monoclinic Ir2SbAsS2 [P21] was studied in PBE0 (remark: doubtful: it includes the strain energy of another functional's geometry), where its mixing energy relative to IrSbS and IrAsS in the P213 structure equals 34.90 meV/atom.
rhombohedral Ir4SbAs3S4 [R3] was studied in LDA (remark: doubtful: it includes the strain energy of another functional's geometry), where its mixing energy relative to IrSbS and IrAsS in the P213 structure equals 25.48 meV/atom.